First-principles data

r2SCAN gives Pd6AlSb [P4/mmm] (remark: metallic, and in good metals electrons carry most of the heat) a Pugh ratio (K/G) of 2.74, a longitudinal acoustic velocity of 4.92 km/s, a transverse acoustic velocity of 2.44 km/s, a Debye velocity of 2.73 km/s, a T_Debye of 328 K and a minimum phonon thermal conductivity of 0.88 W m⁻¹ K⁻¹.
r2SCAN+rVV10 gives Rb3AuClF [P21/m] a mean Bader basin volume V_Bader of Rb of 27.8 Å^3, a mean Bader basin volume V_Bader of Au of 49.5 Å^3, a mean Bader basin volume V_Bader of Cl of 39.5 Å^3 and a mean Bader basin volume V_Bader of F of 18.7 Å^3.
r2SCAN+rVV10 gives Ba3ScTe5 [No. 193] an absorptive part of the interband relative permittivity at 0.5 eV of 1.0, an absorptive part of the interband relative permittivity at 0.75 eV of 0.54, an absorptive part of the interband relative permittivity at 1 eV of 1.4, an absorptive part of the interband relative permittivity at 1.25 eV of 1.9, an absorptive part of the interband relative permittivity at 1.5 eV of 0.97 and an absorptive part of the interband relative permittivity at 2 eV of 1.6.
r2SCAN gives Ir-193 Moessbauer spectrometry of ZrRuIr2 [No. 123] an Ir isomer shift relative to Ir metal of 0.95 mm/s.
r2SCAN gives Sr2AgGe2Si [No. 69] a formation energy of -0.6 eV/atom.
r2SCAN+U predicts that MgMn6SiO12 [No. 142] has a mean atomic volume of 10 A^3/atom.
r2SCAN gives LiAg3Pt2O6 [No. 12] a convex hull distance ΔE_hull of 0.0 meV/atom, an E_coh of 3.98 eV/atom, a mass per unit volume of 8.98 g/cc and a ΔE_f with SOC of -0.775 eV/atom.
r2SCAN gives LiPaF6 [R-3] a mean Bader basin volume V_Bader of Li of 2.9 Å^3, a mean Bader basin volume V_Bader of Pa of 15.7 Å^3 and a mean Bader basin volume V_Bader of F of 15.7 Å^3.
r2SCAN+rVV10 gives C7H6AgF3N4O3S [No. 4] a mass per unit volume of 2.38 g/cc.
r2SCAN predicts that Mg2RuIrP2 [Ibam] has a mean net atomic charge of Mg from Bader analysis of 1.62 e, a mean net atomic charge of Ru from Bader analysis of -0.43 e, a mean net atomic charge of Ir from Bader analysis of -0.89 e and a mean net atomic charge of P from Bader analysis of -0.96 e.
GW (G0W0@r2SCAN) gives RbLaSe2 [R-3m] a theoretical smallest direct band-gap energy E_g,dir of 4.02 eV, a Z_VBM of 0.77, a quasi-particle pole strength at the conduction band bottom of 0.80, a theoretical fundamental gap including spin–orbit effects of 3.49 eV and a theoretical min. direct gap (incl. SOC) of 3.90 eV.
r2SCAN+rVV10 gives V2SeS3 [No. 12] a magnetic polarization J of 0.21 T and an electron spin polarisation at ε_F of 64 %.